- CoNbGe(010) slab (Pnma), 5.6 Å film: HSE (remark: doubtful: it includes the strain energy of another functional's geometry) surface formation energy 2.86 J m⁻²
- Al3Ni2CoZr3(10-10) slab (P-62m), 17.6 Å film: DFT-LDA (remark: doubtful: it includes the strain energy of another functional's geometry) surface formation energy 2.33 J m⁻²
- Y2NBi(100) slab (P4/nmm), 4.5 Å film: HSE (remark: doubtful: it includes the strain energy of another functional's geometry) surface formation energy 0.92 J m⁻²
- TlMnAsI6 (P312), (11-20) surface, 11.0 Å film: GGA-PBEsol surface formation energy 0.15 J m⁻²